{"formula": "CaZn4SeTe4", "sg": "Imm2", "xc": "PET-MAD-S 1.6+D3(BJ) (machine-learned potential)", "min. optical phonon freq. at Γ (imag. as negative) [cm-1]": 18.45}
{"formula": "In₄AlPN₄", "sg": "Imm2", "xc": "PBEsol", "bulk modulus B [GPa]": 123}